DFT results

Crystal  Space group  Case  Method  Remark  Volume [Å³/atom]
CsVO2  P4/mmm  -  DFT (PBEsol)  not the ground state  16.5
AsNa6O8P  P23  pressure: 7.5 GPa  DFT (PBEsol)  -  12.1